Calculated properties

Calculations on Na2SrTeI2 (P4/nmm, no. 129) with r2SCAN+rVV10 yield a conduction-band density of states effective mass of 0.69 m₀, a density of states effective mass of holes mdh of 1.60 m₀, a minimum interband spacing to the next-higher band over near-edge electron states of 0.72 eV, an effective electron mass mn* in the direction of lowest mass of 0.26 m₀, an energy of the lowest opposite-spin conduction state above the conduction band minimum of 0.00 eV and a splitting between the lowest and next conduction bands at the conduction band minimum of 0.73 eV.
Calculations on a (1 0 3)-oriented CsZr2N3 surface (I4/mmm, no. 139) with r2SCAN yield a γ_surf of 0.85 J/m².
With r2SCAN, we obtain for Hf3CO4 (Pnma, no. 62) a magnetic moment per atom of 0.00 Bohr magnetons per atom.
With PBEsol, we obtain for CoPt2 (P63mc, no. 186) a formation energy per atom of -0.04 eV atom⁻¹.
With self-consistent phonons (a learned potential corrected by r2SCAN+rVV10, on DFT's structure as the potential relaxed it when warm), we obtain for Ba3AuO4 (Pmma) (temperature: 300) a static ω_min in the supercell (SCPH, r2SCAN-corrected ML potential, T = 300 K) of 30 cm-1, a static ω of the softest cell-doubling phonon (T = 300 K, SCPH, r²SCAN-corrected ML potential) of 30 cm-1, a static SCPH frequency of the lowest zone-center optical mode at 300 K using an r2SCAN-corrected MLIP of 47 cm-1, a lowest optical ω_static(Γ), if polar (SCPH, 300 K, r2SCAN-corrected MLP) of 47 cm-1, a σ^A (300 K, SCPH, r²SCAN-corrected MLIP, incl. zero-point motion) of 0.21 and a V(300 K) from SCPH with an ML potential corrected to r²SCAN of 19.12 Å³/atom.
Calculations on LiSbTe2 (R-3m, no. 166) with r2SCANh yield a formation energy per atom of -0.51 eV atom⁻¹.
With r2SCAN, we obtain for Ti2CdN (C2/m, no. 12) a formation energy per atom of -1.10 eV atom⁻¹.
Calculations on a (1 1 -2)-oriented Li2Ta5Os3Ir3Al2Sn3 surface (C2, no. 5) with r2SCAN (remark: may be polar) yield a γ_surf of 2.31 J/m².